crystal	symmetry	case	functional	remark	result
MgIr2Sn2	P-3m1	+0.75% biaxial strain in the (11-20) plane	r2SCAN	-	density of states within about 0.2 eV of the Fermi energy 0.375 states/eV per atom; E(ε) − E(0) 1.560 meV/atom; mean in-plane normal stress in the tension-positive convention 1.768 GPa
trigonal La<sub>2</sub>O<sub>3</sub>Y	P-3m1	-	TM	-	density of states within about 0.2 eV of the Fermi energy 0.458 states/eV per atom
Cu3SbS2Te2	Cmm2	on the lattice of Cu3VS2Te2	MS-PBEl	-	density of states within about 0.2 eV of the Fermi energy 0.195 states/eV per atom
rhombohedral Ba<sub>2</sub>Pt	R-3m	-	HSE06	-	density of states within about 0.2 eV of the Fermi energy 0.432 states/eV per atom; mean magnitude of the group velocity on the Fermi surface 4.789 10⁵ m/s
tetragonal AgLuPd<sub>2</sub>	P4/mmm	-	r2SCAN	-	density of states within about 0.2 eV of the Fermi energy 0.415 states/eV per atom; mean magnitude of the group velocity on the Fermi surface 3.019 10⁵ m/s
orthorhombic Cr<sub>2</sub>Ni	Fmmm	-	AM05	-	density of states within about 0.2 eV of the Fermi energy 0.891 states/eV per atom; mean magnitude of the group velocity on the Fermi surface 3.293 10⁵ m/s
hexagonal CuTa	P-6m2	-	PBEsol	-	density of states within about 0.2 eV of the Fermi energy 0.611 states/eV per atom; mean magnitude of the group velocity on the Fermi surface 4.835 10⁵ m/s; Voigt–Reuss–Hill shear modulus 56.30 GPa; Hill-averaged Young's modulus 152.7 GPa; single-crystal elastic constant C11 262.3 GPa; single-crystal elastic constant C12 187.6 GPa
Sc2TiN2	Immm	-	r2SCAN	-	density of states within about 0.2 eV of the Fermi energy 0.583 states/eV per atom; orientationally averaged unscreened plasma frequency 3.984 eV; direction-averaged resistivity scaling figure of merit (ρ<sub>0λ</sub>) 12.42 10⁻¹⁶ Ω m²
tetragonal MgSnZr<sub>4</sub>	I422	-	LDA	-	density of states within about 0.2 eV of the Fermi energy 1.071 states/eV per atom
tetragonal MgNbNi<sub>2</sub>	P4/mmm	-	AM05	doubtful	density of states within about 0.2 eV of the Fermi energy 0.619 states/eV per atom; mean magnitude of the group velocity on the Fermi surface 3.780 10⁵ m/s
tetragonal Cd<sub>5</sub>CoLa	P4/mmm	on the lattice of LaCoIn5	r2SCAN	-	density of states within about 0.2 eV of the Fermi energy 0.712 states/eV per atom; spin polarization ratio near the Fermi energy -2.40 %; highest spin moment of any atom 1.946 Bohr magnetons
orthorhombic Mo<sub>8</sub>NbTa	Cmmm	+1% biaxial strain in the (001) plane	HSE06	doubtful	density of states within about 0.2 eV of the Fermi energy 0.359 states/eV per atom
orthorhombic Ir<sub>5</sub>Ta	Cmmm	+1.5% biaxial strain in the (001) plane, other dimensions held	r2SCAN+rVV10+SOC	-	density of states within about 0.2 eV of the Fermi energy 0.581 states/eV per atom; E(ε) − E(0) 16.10 meV/atom; mean in-plane normal stress in the tension-positive convention 11.44 GPa
AlNTi<sub>2</sub> MAX phase	-	-2% uniaxial strain along [1-100]	HSE06	-	density of states within about 0.2 eV of the Fermi energy 0.347 states/eV per atom; E(ε) − E(0) 5.446 meV/atom; uniaxial tensile stress (negative in compression) -6.895 GPa
La4SnGe3	Cm	-2% biaxial strain in the (010) plane	r2SCAN	-	density of states within about 0.2 eV of the Fermi energy 0.841 states/eV per atom; E(ε) − E(0) 10.59 meV/atom; mean in-plane normal stress in the tension-positive convention -2.882 GPa
tetragonal BCoMg	P4/nmm	-	SCAN	-	density of states within about 0.2 eV of the Fermi energy 0.213 states/eV per atom
orthorhombic BaMnSbSn	Cmcm	-	PBEsol+SOC	doubtful: the result may owe much to the strain of another method's geometry	density of states within about 0.2 eV of the Fermi energy 0.746 states/eV per atom; highest spin moment of any atom 3.636 Bohr magnetons
Sr2Pd3	Immm	-	HSE06	-	density of states within about 0.2 eV of the Fermi energy 0.279 states/eV per atom
cubic PdSn<sub>2</sub>	Fm-3m	-	HSE06	-	density of states within about 0.2 eV of the Fermi energy 0.300 states/eV per atom; mean magnitude of the group velocity on the Fermi surface 12.05 10⁵ m/s
tetragonal lanthanum nickel borocarbide	I4/mmm	on the lattice of LaIr2B2C	r2SCAN+rVV10	-	density of states within about 0.2 eV of the Fermi energy 0.455 states/eV per atom
Ti2VCu	P42/mmc	-	HSE06	-	density of states within about 0.2 eV of the Fermi energy 0.614 states/eV per atom
tetragonal PdPt<sub>2</sub>Rh	P4/mmm	-	r2SCAN+SOC	-	density of states within about 0.2 eV of the Fermi energy 1.668 states/eV per atom
MoNi	Pmma	+4.5% shear strain between [001] and [100]	r2SCAN	-	density of states within about 0.2 eV of the Fermi energy 0.845 states/eV per atom; mean magnitude of the group velocity on the Fermi surface 3.356 10⁵ m/s; E(ε) − E(0) 9.000 meV/atom; τ 4.873 GPa
rhombohedral Au<sub>2</sub>GaSb	R-3m	-	LDA	-	density of states within about 0.2 eV of the Fermi energy 0.432 states/eV per atom; mean magnitude of the group velocity on the Fermi surface 10.97 10⁵ m/s